Li<sub>4</sub>Sm<sub>3</sub>HoSe<sub>8</sub> (R-3m)
functional: r2SCAN shifted to the HSE06 gap
remark: 4f levels left out
calculated energy difference ΔE (absorption onset minus band gap): 1.04 eV
energy at which direct absorption first reaches 10 per micrometre: 3.32 eV
589 nm absorption coefficient due to k-conserving transitions: 0.00 per μm
ideal PCE at 0.5 μm absorber thickness (direct transitions only): 2.6 %